Calculated properties

AgCNTe [Pnnm, orthorhombic]
functional: LAK
electron effective mass: 0.73 electron masses

CClN [Pmmn, orthorhombic], at 3 GPa
functional: PBEsol+D3(BJ)
electron effective mass: 0.73 electron masses

Al3Co2Fe [I4/mmm, tetragonal]
functional: PBEsol
shear modulus (Hill average): 130.2 GPa
Young's modulus (Hill average): 319.4 GPa
elastic constant C11: 382.3 GPa
elastic constant C12: 74.57 GPa
elastic constant C13: 127.5 GPa
elastic constant C33: 328.1 GPa

Co2Ga2IrNi3 [P-4m2, tetragonal], +1.5% biaxial strain in the (001) plane, other dimensions held
functional: PBEsol+DMFT
largest lasting moment of a d shell in the paramagnet: 1.362 μB
largest instantaneous moment of a d shell: 1.773 μB
mass enhancement of the quasiparticles: 3.117